{"compound": "WAs6O12", "space_group": "R-3, rhombohedral", "method": "r2SCAN meta-GGA", "D_calc [g/cm3]": 4.68, "energy relative to competing phases [meV per atom]": 103, "cohesion energy [eV atom⁻¹]": 4.50}
{"compound": "Li6Al2Si", "space_group": "P-3m1", "method": "r2SCAN meta-GGA", "D_calc [g/cm3]": 1.46, "energy relative to competing phases [meV per atom]": 8, "cohesion energy [eV atom⁻¹]": 2.59, "Fermi-level density of states [per eV per atom]": 0.21}
{"compound": "In2Te3Se2", "space_group": "Cm, monoclinic", "method": "r²SCAN+rVV10", "D_calc [g/cm3]": 5.78, "energy relative to competing phases [meV per atom]": 35, "cohesion energy [eV atom⁻¹]": 2.99}
{"compound": "ZnCoS2", "space_group": "I-42d, tetragonal", "method": "r2SCAN meta-GGA", "D_calc [g/cm3]": 4.15, "energy relative to competing phases [meV per atom]": 14, "cohesion energy [eV atom⁻¹]": 3.74}
{"compound": "KFeS2 (potassium iron disulfide)", "space_group": "C2/c, monoclinic", "method": "r2SCAN meta-GGA", "D_calc [g/cm3]": 2.69, "energy relative to competing phases [meV per atom]": 32, "cohesion energy [eV atom⁻¹]": 3.87}
{"compound": "RbPrO2", "space_group": "R-3m", "method": "r²SCAN+rVV10", "D_calc [g/cm3]": 5.63, "energy relative to competing phases [meV per atom]": -111}
{"compound": "PbSn2GeTe4", "space_group": "Cm, monoclinic", "method": "r²SCAN+rVV10", "D_calc [g/cm3]": 6.80, "cohesion energy [eV atom⁻¹]": 3.27}
{"compound": "Pd5HgS", "space_group": "P4/mmm", "method": "r2SCAN meta-GGA", "D_calc [g/cm3]": 11.44, "energy relative to competing phases [meV per atom]": 0, "cohesion energy [eV atom⁻¹]": 3.66, "Fermi-level density of states [per eV per atom]": 0.33}
{"compound": "As2S3 (arsenious sulfide)", "space_group": "Pnma, orthorhombic", "method": "r²SCAN+rVV10", "D_calc [g/cm3]": 3.71, "cohesion energy [eV atom⁻¹]": 3.20, "experiment": "As2S3 (orpiment, P21/c): density = 3.48 g/cm³ (specific gravity); As2S3 (phase not stated): cohesive energy = 3.32 eV per atom (heats of formation)"}
{"compound": "ScHS", "space_group": "P63/mmc, hexagonal", "method": "r2SCAN meta-GGA", "D_calc [g/cm3]": 3.43, "cohesion energy [eV atom⁻¹]": 4.62}
{"compound": "Na2BaO", "space_group": "P4/nmm, tetragonal", "method": "r2SCAN meta-GGA", "D_calc [g/cm3]": 2.84, "energy relative to competing phases [meV per atom]": 60, "cohesion energy [eV atom⁻¹]": 3.07, "Fermi-level density of states [per eV per atom]": 0.26}
{"compound": "B3 aluminium arsenide", "method": "DFT (PBEsol)", "D_calc [g/cm3]": 3.70, "energy relative to competing phases [meV per atom]": -437, "experiment": "density = 3.76 g/cm³ (zincblende, calculated from lattice parameter)"}
{"compound": "Zr6C5N", "space_group": "C2/m, monoclinic", "method": "r2SCAN meta-GGA", "D_calc [g/cm3]": 6.66, "energy relative to competing phases [meV per atom]": -2, "cohesion energy [eV atom⁻¹]": 7.61, "Fermi-level density of states [per eV per atom]": 0.15}
{"compound": "Mg2Hf2ZrH10", "space_group": "R-3m, rhombohedral", "method": "r2SCAN meta-GGA", "D_calc [g/cm3]": 6.42, "energy relative to competing phases [meV per atom]": 21, "cohesion energy [eV atom⁻¹]": 3.48, "Fermi-level density of states [per eV per atom]": 0.10}
{"compound": "NiMn5O12", "space_group": "Cmmm, orthorhombic", "method": "r²SCAN+U", "D_calc [g/cm3]": 5.31, "energy relative to competing phases [meV per atom]": 66}
{"compound": "ZnSb2", "space_group": "P21/c, monoclinic", "method": "r²SCAN+rVV10", "D_calc [g/cm3]": 5.60, "energy relative to competing phases [meV per atom]": -20, "cohesion energy [eV atom⁻¹]": 2.46}